According to r²SCAN, monoclinic Ba5Nb5O14 (No. 10) has a magnetic moment of 0.00 Bohr magnetons per atom.

At the r²SCAN level, triclinic Lu8O11 (No. 2) shows a shear modulus of 69 GPa and a Young modulus of 179 GPa.

According to DD-RSH-CAM with spin-orbit coupling, orthorhombic YInAl2O6 (No. 26) has a calculated band gap E_g of 6.19 eV.

According to r²SCAN, a neutral O vacancy in Ba5LaZn2Ta4O18 (P3) has a change in net spin moment caused by a single vacancy of 0.29 μ_B.

According to r2SCAN+rVV10, trigonal Ge(SO4)(SeO3) (No. 147) has a calculated density of 4.00 g/cm^3, a formation energy with respect to competing phases of 51 meV/atom and a cohesion energy of 4.25 eV atom⁻¹.

According to r2SCAN+U, tetragonal SrY2Co2Si3O12 (No. 142) has a bulk modulus K of 161 GPa.

At the r²SCAN level, the (2-1-13) surface of YBiW2N6 (R3) shows a specific surface energy of 1.23 J/m^2.

According to r²SCAN, the (10-10) surface plane of hexagonal Sc3Ti2B4N3 (No. 186) has a work function φ of 3.19 eV.

At the r²SCAN level, K4Ge3Si20 (Pm-3n) shows a calculated density of 2.80 g/cm^3, a formation energy with respect to competing phases of 41 meV/atom, a cohesion energy of 4.05 eV atom⁻¹ and a density of states at the Fermi energy of 0.35 per eV per atom.

According to r²SCAN, monoclinic ZnBe4O5 (No. 4) has a mean atomic volume of 7.7 Å³ per atom.

At the r²SCAN level, BaSrRhPdB2N2 (P-4m2) shows a formation energy of -0.92 eV atom⁻¹.

At the r²SCAN level, the (100) surface plane of orthorhombic HfW2O6 (No. 62) shows a specific surface energy of 1.33 J/m^2.

At the r2SCAN+rVV10 level, tetragonal Cs2Ru8Ir4Al7Ge3Si2 (No. 139) shows a magnetic moment of 0.00 Bohr magnetons per atom.

According to r²SCAN, Zr6In3C4 (P63/mmc) (no spin) has a calculated density of 7.02 g/cm^3, a cohesion energy of 6.36 eV atom⁻¹ and a density of states at the Fermi energy of 0.198 per eV per atom.

According to GGA-PBEsol, tetragonal Sr2Zr11CdAl2Bi2 (No. 139) has a shear modulus of 39 GPa and a Young modulus of 99 GPa.

At the r2SCAN+rVV10 level, Rh3Bi14 (Fddd) shows a formation energy of -0.09 eV atom⁻¹.

At the r2SCANh level, Pb16PdZr3Ti12O48 (P4mm) (remark: with spin-orbit coupling) shows a formation energy with respect to competing phases of 36 meV/atom.

At the r2SCAN+rVV10 level, the (01-15) surface of Y3MgNi2Bi4 (R3m) (no spin) shows a specific surface energy of 1.02 J/m^2.

According to r²SCAN, hexagonal Zr4AlBi2N2 (No. 194) has a formation energy of -1.04 eV atom⁻¹.

At the HSE level, Cd4Te3Se (Pmn21) shows a calculated band gap E_g of 1.50 eV.

According to HSE, monoclinic AgCuZnSiTe4 (No. 7) has a calculated band gap E_g of 1.74 eV.

According to r²SCAN, hexagonal ScTaRe3Al (No. 186) has a calculated density of 13.66 g/cm^3, a formation energy with respect to competing phases of 69 meV/atom, a cohesion energy of 6.75 eV atom⁻¹ and a density of states at the Fermi energy of 0.40 per eV per atom.

According to r²SCAN, monoclinic Sr5GdMg6O12 (No. 11) has a shear modulus of 67 GPa and a Young modulus of 167 GPa.

At the r2SCAN+rVV10 level, tetragonal CuHgZnAlTe4 (No. 82) shows a formation energy of -0.37 eV atom⁻¹.

According to r²SCAN, trigonal Zn8Ti12N9 (No. 147) has a calculated density of 5.89 g/cm^3, a formation energy with respect to competing phases of 74 meV/atom, a cohesion energy of 5.06 eV atom⁻¹ and a density of states at the Fermi energy of 0.42 per eV per atom.

According to r2SCAN+U+rVV10, triclinic Co4(HPO2Cl)(H2PO2)3Cl4·4H2O (No. 1) has a mean atomic volume of 12.2 Å³ per atom.

According to HSE, tetragonal Na2Ca(O2)2 (No. 122) has a calculated band gap E_g of 4.26 eV.

According to vdW-DF-cx, tetragonal WReGa (No. 129) has a mean atomic volume of 14.8 Å³ per atom.

According to r²SCAN, K2YTe3 (P2/m) has a bulk modulus K of 23 GPa.

According to r2SCAN+rVV10, monoclinic Rb3Hf2I7 (No. 15) has a mean atomic volume of 39.4 Å³ per atom.

According to r²SCAN, TlIr3O6 (Cmcm) has a formation energy of -0.72 eV atom⁻¹.

At the r²SCAN level, hexagonal Lu3CuGeS7 (No. 173) shows a calculated density of 6.17 g/cm^3, a formation energy with respect to competing phases of 31 meV/atom and a cohesion energy of 5.01 eV atom⁻¹.